DFT results

With transition-state theory on r²SCAN+rVV10 (no better than guessing on published processes), we obtain for the initial uptake of dicarbonyl(cyclopentadienyl)(ethyl)ruthenium with no inhibitor on bare TiN(100) vs. a-SiO2, σ(OH) = 4.1 nm⁻² (precursor supplied at 10 Pa) (remark: this method missed its lab check on sticking probabilities; first steps on ideal surfaces, not a film's selectivity; one patch of a glass that a learned potential made; the slab has a lower form; this approach missed its lab check on selectivity; uptake on SiO2 is rough; uptake on TiN(100) may be too high) a decades of uptake selectivity, TiN(100) over SiO2, at 150 °C of 6.3.